{"compound": "alpha-cristobalite SiO2", "space_group": "P4_12_12", "method": "DFT (r2SCAN)", "K_0 [GPa]": 15, "lab value": "bulk modulus = 16.4 GPa (α-cristobalite, 298 K, adiabatic, Voigt-Reuss-Hill average)"}
{"compound": "LaMgRhGe2", "space_group": "I-4m2", "method": "DFT (r2SCAN)", "real part ε_1 of the complex permittivity for 633 nm light": 1.9, "imaginary part of the dielectric constant at a wavelength of 633 nm": 16}
{"compound": "Sr2CaTi3O9", "space_group": "P1", "method": "DFT (r2SCAN)", "average Sr Bader charge [e]": 1.62, "average Ca Bader charge [e]": 1.63, "average Ti Bader charge [e]": 2.33, "average O Bader charge [e]": -1.32}
{"compound": "NaTiVS4", "space_group": "Cm", "method": "r2SCAN shifted to the HSE06 gap", "index of refraction along b at a wavelength of 589 nm": 2.08, "index of refraction for c-polarized light (589 nm)": 3.32, "n(589 nm) for E ⊥ bc": 2.65}
{"compound": "Fr2LiAcBr6", "space_group": "Fm-3m", "method": "r2SCAN+rVV10", "energy above the convex hull [meV/atom]": 26, "mass density [g/cm3]": 5.21, "heat of formation with spin-orbit effects included [eV per atom]": -2.089}
{"compound": "BaIrZnAl2", "space_group": "P4/mmm", "method": "DFT (r2SCAN)", "shortest Ir–Al distance [Å]": 2.39, "shortest Ir–Zn distance [Å]": 2.49, "shortest Ba–Zn distance [Å]": 3.38}
{"compound": "Sc2Ag2Zn15", "space_group": "R-3m", "method": "DFT (r2SCAN)", "density of states at the Fermi energy [per eV per atom]": 0.36}
{"compound": "K2NdP2S7", "space_group": "P2_1/c", "method": "r2SCAN+rVV10", "elastic stiffness C44 [GPa]": 13.2, "elastic stiffness C55 [GPa]": 21.1, "elastic stiffness C66 [GPa]": 7.3, "elastic stiffness C15 [GPa]": 7.5, "elastic stiffness C25 [GPa]": 5.1, "elastic stiffness C35 [GPa]": 11.2}
{"compound": "CrRhPd6", "space_group": "P4/mmm", "method": "DFT (r2SCAN)", "elastic stiffness C11 [GPa]": 298, "elastic stiffness C12 [GPa]": 95.3, "elastic stiffness C13 [GPa]": 152, "elastic stiffness C33 [GPa]": 233, "elastic stiffness C44 [GPa]": 93.7, "elastic stiffness C66 [GPa]": 37.8}
{"compound": "La2Ir3PdGe4", "space_group": "P-4m2", "method": "DFT (r2SCAN)", "width of the energy range where the principal components of Re ε differ in sign [eV]": 0.00, "average interband ε₂ between 800 and 2500 nm": 40}
{"compound": "HfZr3As2P2", "space_group": "P3m1", "method": "DFT (r2SCAN)", "calculated bandgap energy [eV]": 0.0}
{"compound": "Zr2GaN", "space_group": "R3m", "method": "DFT (r2SCAN)", "mean Bader basin volume V_Bader of Zr [Å3]": 14.5, "mean Bader basin volume V_Bader of Ga [Å3]": 23.3, "mean Bader basin volume V_Bader of N [Å3]": 12.2}
{"compound": "Rb2NaCaF6", "space_group": "Fm-3m", "method": "DFT (r2SCAN)", "calculated bandgap energy [eV]": 0.0}
{"compound": "CaNi2Zn3", "space_group": "P6/mmm", "method": "DFT (r2SCAN)", "bare plasma frequency ω_pl [eV]": 5.51, "r.m.s. Fermi speed [×10⁵ m/s]": 6.21, "ρ·λ [×10⁻¹⁶ Ω m²]": 10.8, "ω_p,min [eV]": 4.48, "maximum plasma energy ħω_p [eV]": 7.14, "ρ × λ (best axis) [×10⁻¹⁶ Ω m²]": 7.33}
{"compound": "Ba2Pt3Ga", "space_group": "Pmm2", "method": "DFT (r2SCAN)", "remark": "metallic, and in good metals electrons carry most of the heat", "B/G": 3.01, "longitudinal wave speed c_L [km s⁻¹]": 3.23, "transverse wave speed c_T [km s⁻¹]": 1.55, "average sound velocity [km s⁻¹]": 1.74, "Debye temperature T_D [K]": 174, "κ_min [W/(m K)]": 0.40}
{"compound": "InAl2CrS6", "space_group": "C2/c", "method": "DFT (r2SCAN)", "elastic stiffness C11 [GPa]": 125, "elastic stiffness C12 [GPa]": 51.3, "elastic stiffness C13 [GPa]": 51.5, "elastic stiffness C22 [GPa]": 133, "elastic stiffness C23 [GPa]": 57.8, "elastic stiffness C33 [GPa]": 137}
{"compound": "CsBaCrO4", "space_group": "P2_1/m", "method": "r2SCAN+U", "n(Cs 5p) per atom summed over filled states": 5.9, "cesium 5p band centre (filled states only, valence band top at zero) [eV]": -8.94, "n(Ba 5p) per atom summed over filled states": 5.9, "barium 5p band centre (filled states only, valence band top at zero) [eV]": -12.51, "n(Cr 3d) per atom summed over filled states": 3.9, "chromium 3d band centre (filled states only, valence band top at zero) [eV]": -4.97}
{"compound": "Fr3TeF8", "space_group": "I-42m", "method": "DFT (r2SCAN)", "shortest Te–F distance [Å]": 2.07, "shortest Fr–F distance [Å]": 3.01}
{"compound": "Cs2Sn3Cl8", "space_group": "C2/m", "method": "r2SCAN+rVV10", "average Cs Bader charge [e]": 0.88, "average Sn Bader charge [e]": 1.31, "average Cl Bader charge [e]": -0.71}
{"compound": "cubic double perovskite Ba2ZnReO6", "method": "DFT (r2SCAN)", "electron band mass [m_0]": 2.60}
{"compound": "TmRuB2", "space_group": "Pnma", "method": "DFT (r2SCAN)", "average Tm Bader charge [e]": 1.61, "average Ru Bader charge [e]": -0.40, "average B Bader charge [e]": -0.60}
{"compound": "Cs2Mo3As3", "space_group": "P-6m2", "method": "r2SCAN+rVV10", "reflectivity (450 nm) [%]": 42, "reflectivity (550 nm) [%]": 41, "reflectivity (633 nm) [%]": 41, "reflectivity (650 nm) [%]": 39}
{"compound": "LaCuAl", "space_group": "P2_1/c", "method": "DFT (r2SCAN)", "n(La 5d) per atom summed over filled states": 2.3, "occupied La 5d band centre relative to E_F [eV]": -1.98, "n(La 4f) per atom summed over filled states": 0.2, "occupied La 4f band centre relative to E_F [eV]": -1.58, "n(Cu 3d) per atom summed over filled states": 9.7, "occupied Cu 3d band centre relative to E_F [eV]": -3.48}
{"compound": "ZnGa4Al4", "space_group": "I4/mmm", "method": "DFT (r2SCAN)", "K_0 [GPa]": 74}